* amorphous HfO2 with 6.7 F per nm², MoO2Cl2 adsorbed on a full inhibitor layer of (dimethylamino)trimethylsilane (bound by SiMe3(NMe2) + F* → C2H6N* + SiC3H9F; 2.5 per nm²), 1.19 nm² cell: ωB97M-V//r2SCAN+rVV10 (remark: not checked against measurements; includes a rearrangement of the surface; one patch of a glass that a learned potential made; the slab has a lower form) molecular adsorption energy (negative if bound) -1.29 eV
* pristine TiN(100), reaction [C4H10N]* + MoCl5 → Cl* + [C4H10N]MoCl4* at a full inhibitor layer of butylamine (bound by BuNH2 → C4H10N* + ½ H2; 5.6 per nm²), less one molecule per cell,, 1.78 nm² cell, gas at 10 Pa: transition-state theory on optB88-vdW//r2SCAN+rVV10 (remark: not checked against measurements; from a constrained structure, not a true saddle; no saddle was found; with estimated vibrations) lg(r_f / s⁻¹) per site, reverse reaction excluded, T = 400 °C 4.1
* bare (110) face of tungsten, reaction Y(MeCp)3 → C18H20Y* + H* (by C-H scission; Y(MeCp)3 = tris(methylcyclopentadienyl)yttrium) at a full inhibitor layer of (dimethylamino)trimethylsilane (bound by SiMe3(NMe2) → SiC5H14N* + ½ H2; 2.0 per nm²), 1.48 nm² cell, gas at 10 Pa: transition-state theory on rev-vdW-DF2//r2SCAN+rVV10 (remark: not checked against measurements; assumes that the H is carried off; the inhibitors move aside, over an unknown barrier; with estimated vibrations) common logarithm of the net per-site reaction rate in s⁻¹ at 150 °C, competition from other reactions ignored -8.7, common logarithm of the net per-site reaction rate in s⁻¹ at 250 °C, competition from other reactions ignored -7.6, common logarithm of the net per-site reaction rate in s⁻¹ at 350 °C, competition from other reactions ignored -6.8
* bare (111) face of copper, reaction HfCp2Me2 → HfC11H13* + CH3* (HfCp2Me2 = bis(cyclopentadienyl)dimethylhafnium) at a full inhibitor layer of acetylacetone (enol) (bound by Hacac → C5H7O2* + ½ H2; 2.7 per nm²), less one molecule per cell,, 1.48 nm² cell: rev-vdW-DF2//r2SCAN+rVV10 (remark: not checked against measurements; a lower path may exist; from a constrained structure, not a true saddle; the inhibitors move aside, over an unknown barrier) transition-state energy relative to the separated reactants 0.26 eV, activation barrier relative to the adsorbed state 1.08 eV, E_TS(inhibited) − E_TS(uninhibited), each at its best site 0.20 eV
* bare (0001) face of ruthenium, tetrakis(dimethylamido)hafnium adsorbed on a full inhibitor layer of butyl(dimethylamino)dimethylsilane (bound by SiMe2(nBu)(NMe2) → SiC8H20N* + ½ H2; 1.9 per nm²), less one molecule per cell,, 1.57 nm² cell: transition-state theory on rev-vdW-DF2//r2SCAN+rVV10 (remark: not checked against measurements; the inhibitors move aside, over an unknown barrier; with estimated vibrations) Arrhenius parameter E_a of molecular desorption at 250 °C 1.85 eV, log10 k_des (k_des in s⁻¹) for desorption of the intact molecule at 150 °C 1.6, log10 k_des (k_des in s⁻¹) for desorption of the intact molecule at 250 °C 5.8, log10 k_des (k_des in s⁻¹) for desorption of the intact molecule at 350 °C 8.6
* non-crystalline SiO₂ with 4.1 surface OH groups per square nanometer, MoO2Cl2 adsorbed on a full inhibitor layer of (dimethylamino)dimethyl(octyl)silane (bound by SiMe2(nOct)(NMe2) + H* → SiC10H23* + C2H7N; 2.8 per nm²), 1.45 nm² cell: optB88-vdW//r2SCAN+rVV10 (remark: not checked against measurements; one patch of a glass that a learned potential made; the slab has a lower form) molecular adsorption energy (negative if bound) -0.84 eV